| compound | space group | case | functional | result | expt. |
|---|---|---|---|---|---|
| SrLaTe2 | #62 | - | GGA-PBE | volume 36.0 Å^3/atom | - |
| MnHfO2F2 | I41md | - | r²SCAN+U | formation energy per atom -3.38 eV atom⁻¹ | - |
| LiCN (lithium cyanide) | #62 | - | GGA-PBE | density 1.00 g/cm3; decomposition energy (negative if stable) 302 meV per atom; cohesive energy (E_coh) 5.18 eV atom⁻¹ | density = 1.0755 g/cm³ (orthorhombic) |
| La2Pd3Si5 | Ibam | - | r²SCAN | net magnetization 0.00 μ_B/atom | - |
| CuCoP2S6 | #163 | - | r²SCAN+rVV10 | density 3.41 g/cm3; decomposition energy (negative if stable) 46 meV per atom; cohesive energy (E_coh) 3.78 eV atom⁻¹ | - |
| Mn4Co4BP3 | #6 | - | r²SCAN | formation energy per atom -0.55 eV atom⁻¹ | - |
| MgB7 (magnesium heptaboride) | #74 | - | diffusion Monte Carlo on cohesion (with LDA's fixed nodes) | DMC cohesive energy 5.59 eV atom⁻¹ | - |
| NaFeSiF7 | #74 | - | r²SCAN | maximum magnetic moment on an individual atom 3.36 μB; net magnetization 0.00 T; E(lowest non-FM order) − E(FM) -28 meV per magnetic atom | - |
| Ti2Ru3RhSi2 | #224 | - | r²SCAN | maximum magnetic moment on an individual atom 0.44 μB; net magnetization 0.10 T; magnitude of the spin polarisation P at the Fermi energy 41 %; E(lowest non-FM order) − E(FM) 11 meV per magnetic atom | - |
| Mn6PtInN2 | Fm-3m | - | r²SCAN | formation energy per atom -0.48 eV atom⁻¹ | - |
| Cs2CaMgF6 | #225 | - | DD-r²SCANH with spin-orbit coupling | DD-r2SCANH minimum direct gap minus fundamental gap 0.00 eV | - |
| CsCuMnS2 | #119 | - | GGA-PBE | density 4.56 g/cm3; decomposition energy (negative if stable) 12 meV per atom; cohesive energy (E_coh) 3.63 eV atom⁻¹ | - |
| Ti6InPb | #225 | nonmagnetic calculation | r²SCAN | bulk modulus 114 GPa | - |
| Re3S2Cl5 | #82 | - | GGA-PBE | net magnetization 0.00 μ_B/atom | - |
| YCr2Si2 | #139 | - | GGA-PBE | volume 16.3 Å^3/atom | - |
| Lu2Rh5B2 | #55 | - | GGA-PBE | net magnetization 0.00 μ_B/atom | - |